Computed values

Formula  Symmetry  Functional  Result
Cs2TlCa2Cl7  I4/mmm  r²SCAN+rVV10  average QTAIM charge of Cs 0.87 e; average QTAIM charge of Tl 0.83 e; average QTAIM charge of Ca 1.58 e; average QTAIM charge of Cl -0.82 e
C9H20N2O4  P21  r²SCAN+rVV10  average QTAIM charge of C 0.46 e; average QTAIM charge of H 0.17 e; average QTAIM charge of O -1.28 e; average QTAIM charge of N -1.19 e
Tb2Co(SO4)2(TeO3)2  P-1  r²SCAN+U  average QTAIM charge of Tb 2.32 e; average QTAIM charge of Co 1.45 e; average QTAIM charge of Te 2.41 e; average QTAIM charge of S 4.09 e; average QTAIM charge of O -1.36 e
La3Pt7Ga4  C2/m  r2SCAN  average QTAIM charge of La 1.64 e; average QTAIM charge of Pt -0.98 e; average QTAIM charge of Ga 0.48 e
Ba2Ca3Bi4  P2_1/c  r²SCAN+rVV10  average QTAIM charge of Ba 1.23 e; average QTAIM charge of Ca 1.37 e; average QTAIM charge of Bi -1.64 e
CuHgPO4  C2/m  r2SCAN  average QTAIM charge of Cu 1.23 e; average QTAIM charge of Hg 0.69 e; average QTAIM charge of P 3.86 e; average QTAIM charge of O -1.45 e
Au4Ga2Sn  R-3m  r2SCAN  average QTAIM charge of Au -0.57 e; average QTAIM charge of Ga 0.73 e; average QTAIM charge of Sn 0.82 e
Ti8TaNb2  C2/m  r2SCAN  average QTAIM charge of Ti 0.58 e; average QTAIM charge of Ta -1.96 e; average QTAIM charge of Nb -1.35 e